Simulation summary

| formula | symmetry | system | method | remark | result |
|---|---|---|---|---|---|
| alpha-Al2O3 | - | aluminum-site cobalt, 1 × 10^20 defects per cm^3, each with charge -1 and 3 unpaired electrons, no scattering by free carriers, mean over crystal directions | PBEsol (partly with r²SCAN force constants) + T-matrix and Boltzmann transport | the same calculation in r2SCAN missed its lab check on dopants that give free carriers; the defect's scattering is probably a little low; leaves out scattering by the defect's spin or reorientation | relative lowering of the 300 K lattice thermal conductivity 17 %; added lattice thermal resistivity Δ(1/κ_L) at room temperature 5.7 m K/kW |
| zincblende InP | F-43m | phosphorus-site iodine, N_defect = 1e20 cm^-3, charge state +2, free-carrier scattering omitted | HSE06 (partly with r²SCAN force constants) + T-matrix and Boltzmann transport | the same calculation in r2SCAN missed its lab check on dopants that give free carriers; the defect's scattering is probably a little low | relative lowering of the 300 K lattice thermal conductivity 72 %; added lattice thermal resistivity Δ(1/κ_L) at room temperature 36 m K/kW |
| 3C-SiC | - | carbon-site hafnium, q = +2, Hf relaxed off-site to a vacancy–interstitial-like geometry, no electron–phonon scattering, defect density 1e20 cm⁻³ | HSE06 (partly with r²SCAN force constants) + T-matrix and Boltzmann transport | the same calculation in r2SCAN missed its lab check on dopants that give free carriers; the defect's scattering is probably a little low; may not be converged in the phonon mesh; from a small supercell, whose images affect the defect strongly | relative lowering of the 300 K lattice thermal conductivity 78 %; added lattice thermal resistivity Δ(1/κ_L) at room temperature 6.6 m K/kW |
| zincblende GeSi | - | silicon-site aluminum, modeled as ordered, q = -1 defects at 1E20/cm³, no phonon scattering by electrons or holes | r²SCAN + T-matrix and Boltzmann transport | this method missed its lab check on dopants that give free carriers; the change in the bonds probably reaches beyond the atoms calculated; the real, disordered material conducts heat much less well | relative lowering of the 300 K lattice thermal conductivity 24 %; added lattice thermal resistivity Δ(1/κ_L) at room temperature 2.4 m K/kW |
| cubic BP | - | interstitial silicon atom, neutral, defect concentration 1 × 10²⁰ cm⁻³ | r²SCAN + T-matrix and Boltzmann transport | this method missed its lab check | relative lowering of the 300 K lattice thermal conductivity 66 %; added lattice thermal resistivity Δ(1/κ_L) at room temperature 4.0 m K/kW |
| B4 ZnO | - | V_Zn, defects of charge -2 at 1×10²⁰ cm⁻³, no scattering by free electrons or holes, mean over crystal directions | PBEsol (partly with r²SCAN force constants) + T-matrix and Boltzmann transport | the same calculation in r2SCAN missed its lab check on dopants that give free carriers; the defect's scattering is probably a little low; a lower structure may have been missed; this charge state may not be the stable one; rough, as an atom is too loosely held to be harmonic | relative lowering of the 300 K lattice thermal conductivity 54 %; added lattice thermal resistivity Δ(1/κ_L) at room temperature 25 m K/kW |
| cubic GaAs | - | arsenic-site iodine, N_defect = 1e20 cm^-3, charge state +2, free-carrier scattering omitted | PBEsol (partly with r²SCAN force constants) + T-matrix and Boltzmann transport | the same calculation in r2SCAN missed its lab check on dopants that give free carriers; the defect's scattering is probably a little low | relative lowering of the 300 K lattice thermal conductivity 44 %; added lattice thermal resistivity Δ(1/κ_L) at room temperature 22 m K/kW |
| zincblende InAs | - | interstitial copper atom, N_defect = 1e20 cm^-3, charge state +1, free-carrier scattering omitted | PBEsol (partly with r²SCAN force constants) + T-matrix and Boltzmann transport | the same calculation in r2SCAN missed its lab check on dopants that give free carriers; the defect's scattering is probably a little low; the host's gap nearly or wholly closes in this functional | relative lowering of the 300 K lattice thermal conductivity 37 %; added lattice thermal resistivity Δ(1/κ_L) at room temperature 28 m K/kW |
| diamond cubic Si | Fd-3m | interstitial titanium atom, q = +1, S = 3/2, without phonon–carrier scattering, n_def = 1×10²⁰ cm⁻³ | PBEsol (partly with r²SCAN force constants) + T-matrix and Boltzmann transport | the same calculation in r2SCAN missed its lab check on dopants that give free carriers; leaves out scattering by the defect's spin or reorientation | relative lowering of the 300 K lattice thermal conductivity 37 %; added lattice thermal resistivity Δ(1/κ_L) at room temperature 4.5 m K/kW |
| β-Si3N4 | - | silicon-site calcium, defects of charge -2 at 1×10²⁰ cm⁻³, no scattering by free electrons or holes, mean over crystal directions | HSE06 (partly with r²SCAN force constants) + T-matrix and Boltzmann transport | the same calculation in r2SCAN missed its lab check on dopants that give free carriers; the defect's scattering is probably a little low; this method makes the pure crystal's conductivity far too high; a defect's relative effect may be much too large | relative lowering of the 300 K lattice thermal conductivity 72 % |
| ZnInGaO4 | R3m | gallium-site silicon, ordered structure, charge state +1, phonon-carrier scattering neglected, defect concentration 1×10²⁰ cm⁻³, directionally averaged | r²SCAN + T-matrix and Boltzmann transport | this method missed its lab check on dopants that give free carriers; the defect's scattering is probably a little low; the real, disordered material conducts heat much less well; probably a little high, from the phonon mesh | relative lowering of the 300 K lattice thermal conductivity 5.3 %; added lattice thermal resistivity Δ(1/κ_L) at room temperature 2.3 m K/kW |
| wurtzite AlN | - | aluminum-site sodium, defects of charge -2 at 1×10²⁰ cm⁻³, no scattering by free electrons or holes, mean over crystal directions | r²SCAN + T-matrix and Boltzmann transport | this method missed its lab check on dopants that give free carriers; the defect's scattering is probably a little low | relative lowering of the 300 K lattice thermal conductivity 49 %; added lattice thermal resistivity Δ(1/κ_L) at room temperature 2.7 m K/kW |
| wurtzite BeO | - | beryllium-site magnesium, defects of charge -2 at 1×10²⁰ cm⁻³, no scattering by free electrons or holes, mean over crystal directions | HSE06 (partly with r²SCAN force constants) + T-matrix and Boltzmann transport | the same calculation in r2SCAN missed its lab check on dopants that give free carriers; the defect's scattering is probably a little low | relative lowering of the 300 K lattice thermal conductivity 76 %; added lattice thermal resistivity Δ(1/κ_L) at room temperature 8.2 m K/kW |
| β-Ga2O3 | - | V_O, O_3c site (2 oct. Ga nearest neighbors), charge-neutral, defect conc. 1E20/cm³, directional avg. | PBEsol (partly with r²SCAN force constants) + T-matrix and Boltzmann transport | the same calculation in r2SCAN missed its lab check; probably a little high, from the phonon mesh; a lower structure may have been missed; this charge state may not be the stable one | relative lowering of the 300 K lattice thermal conductivity 21 %; added lattice thermal resistivity Δ(1/κ_L) at room temperature 15 m K/kW |
| wurtzite GaN | P63mc | As on N's site, neutral, 1e20 defects/cm³, averaged over directions | HSE06 (partly with r²SCAN force constants) + T-matrix and Boltzmann transport | the same calculation in r2SCAN missed its lab check | relative lowering of the 300 K lattice thermal conductivity 47 %; added lattice thermal resistivity Δ(1/κ_L) at room temperature 3.7 m K/kW |
| zincblende GaP | - | phosphorus-site oxygen, N_defect = 1e20 cm^-3, charge state +1, free-carrier scattering omitted | r²SCAN + T-matrix and Boltzmann transport | this method missed its lab check on dopants that give free carriers; the defect's scattering is probably a little low | relative lowering of the 300 K lattice thermal conductivity 67 %; added lattice thermal resistivity Δ(1/κ_L) at room temperature 20 m K/kW |
| C | Fd-3m | interstitial Si, charge -1, 1 unpaired electron, no free-carrier scattering, 1e20 defects/cm³ | PBEsol (partly with r²SCAN force constants) + T-matrix and Boltzmann transport | the same calculation in r2SCAN missed its lab check on dopants that give free carriers; leaves out scattering by the defect's spin or reorientation; from a small supercell, whose images affect the defect strongly | relative lowering of the 300 K lattice thermal conductivity 78 %; added lattice thermal resistivity Δ(1/κ_L) at room temperature 1.6 m K/kW |